DFT results

- ordered Ge0.25Si0.75 (P-4m2, no. 115), nickel-on-germanium substitution, chemically ordered alloy: HSE06 (remark: a further charge may be stable; this method missed its lab check) highest stable charge q 0.00 e, lower end of the stable charge-state range -1 e
- α-germanium, substitutional erbium: HSE06 (remark: a charge may not be stable; this method missed its lab check) highest stable charge q 1 e
- B-tantalum pentoxide, carbon interstitial: DD-RSH-CAM (remark: a lower state may be missing; this method missed its lab check) highest stable charge q 4 e, lower end of the stable charge-state range -2 e
- β-Ga2O3 (C2/m), interstitial Ag: r2SCAN with HSE06 band edges (remark: a lower state may be missing) highest stable charge q 3 e, lower end of the stable charge-state range 0.00 e
- ZnInGaO4 (R3m), Cr on Zn's site: DD-RSH-CAM (remark: a charge may not be stable; the carriers may be the host's own; a further charge may be stable; this method missed its lab check) highest stable charge q 4 e
- α-quartz silica (P3221, no. 154), magnesium interstitial: r2SCAN with HSE06 band edges (remark: a lower state may be missing; a further charge may be stable) highest stable charge q 2 e, lower end of the stable charge-state range 0.00 e
- ordered Sc0.125Al0.875N (Cm, no. 8), hydrogen interstitial, chemically ordered alloy: r2SCAN with HSE06 band edges (remark: a lower state may be missing) highest stable charge q 1 e, lower end of the stable charge-state range -1 e
- arsenic triselenide (C2/m, no. 12), zirconium-on-arsenic substitution, 4i Wyckoff site, 6 Se neighbours, mean distance 2.68 Å: HSE06 (remark: this method missed its lab check) highest stable charge q 1 e, lower end of the stable charge-state range -1 e
- CuAu-I Ga0.5Al0.5As, zirconium-on-aluminum substitution, chemically ordered alloy: HSE06 (remark: this method missed its lab check) highest stable charge q 1 e, lower end of the stable charge-state range 0.00 e
- tetragonal BaTiO3 (P4mm), Cu on Ti's site: HSE06 (remark: the perfect host is probably unstable at 0 K; a further charge may be stable; this method missed its lab check) highest stable charge q 0.00 e, lower end of the stable charge-state range -3 e
- zinc-blende GeSi (F-43m), Cr on Ge's site: DD-RSH-CAM (remark: this method missed its lab check) highest stable charge q 0.00 e, lower end of the stable charge-state range -1 e
- YAl3N4 (Cm), Sb on Y's site, an ordered alloy: DD-RSH-CAM (remark: a further charge may be stable) highest stable charge q 2 e, lower end of the stable charge-state range 0.00 e